Simulation summary

At the HSE06 level, a neutral N vacancy (site 5 of 7) in Sc4Al3N7 in Cm (42-atom cell, from the pure elements) (remark: doubtful: it includes the strain energy of another functional's geometry) shows a formation energy of 4.15 eV. According to PBEsol, a V_Ag⁰ center in rubidium potassium silver phosphide RbKAgP in Amm2 (pure-element reservoirs, 32-atom supercell) has a formation energy of 1.52 eV. At the vdW-DF2 level, a S_Cu⁰ center in copper tin sulfide CuSn₂S₄ in Fd3̄m (pure-element reservoirs, 28-atom supercell) (remark: doubtful: it includes the strain energy of another functional's geometry) shows a formation energy of 2.54 eV. According to MACE-MPA-0 (machine-learned potential), a neutral In vacancy in CuIn4AlO8 in F-43m (28-atom cell, from the pure elements) has a formation energy of 2.35 eV. According to r2SCAN, a neutral Ru-on-Mo antisite (next to 2 C and 1 N) in Mo2Ru2CN in Pm (36-atom cell, from the pure elements) has a formation energy of 0.84 eV. According to PBEsol+D3(BJ), a V_Mg⁰ center in ordered Mg₀.₅Hg₀.₅S in Pmc2₁ (pure-element reservoirs, 32-atom supercell) (remark: doubtful: it includes the strain energy of another functional's geometry) has a formation energy of 6.02 eV. At the PBEsol level, an Al_As⁰ center (site 2 of 6) in GaAl₆As₆Sb in Cm (pure-element reservoirs, 42-atom supercell) (remark: doubtful) shows a formation energy of 3.59 eV. According to r²SCAN+rVV10, a V_Si⁰ center (5-fold site) in strontium platinum nickel silicide Sr₂Pt₄NiSi₃ in P4̄m2 (pure-element reservoirs, 30-atom supercell) has a formation energy of 1.95 eV. At the mBEEF level, a neutral Pd vacancy (9-fold site) in Pd3Se in P1 (32-atom cell, Se-rich) (remark: doubtful: it includes the strain energy of another functional's geometry) shows a formation energy of 0.50 eV. According to r2SCAN, a V_Mo⁰ center (14-fold site) in hafnium molybdenum germanide Hf₅Mo₅Ge₆ in P321 (pure-element reservoirs, 32-atom supercell) has a formation energy of 0.56 eV. At the PBEsol level, a neutral Sn vacancy (4-fold site) in Ca2Rh4Sn3Sb in P-4m2 (30-atom cell, from the pure elements) shows a formation energy of 1.83 eV. According to HSE06, a Se_S⁰ center in FeSeS in P2₁3 (pure-element reservoirs, 24-atom supercell) (remark: doubtful: it includes the strain energy of another functional's geometry) has a formation energy of 0.38 eV. At the PBEsol level, a V_Te⁰ center in Zr₂N₂Te in P3̄m1 (pure-element reservoirs, 30-atom supercell) shows a formation energy of 2.16 eV. At the r2SCAN level, a Cuᵢ⁰ center in indium gallium aluminum nitride In₄GaAlN₆ in R3 (pure-element reservoirs, 24-atom supercell) shows a formation energy of 3.72 eV. According to r²SCAN+SOC, a V_Ga⁰ center (site 3 of 3) in Sc-Pd-Ga compound Sc₄PdGa₃ in Pmm2 (pure-element reservoirs, 32-atom supercell) has a formation energy of 2.15 eV. According to PBEsol, a neutral O interstitial in Ag2RhCl6 in R-3 (36-atom cell, from the pure elements) (remark: doubtful: it includes the strain energy of another functional's geometry) has a formation energy of 2.16 eV.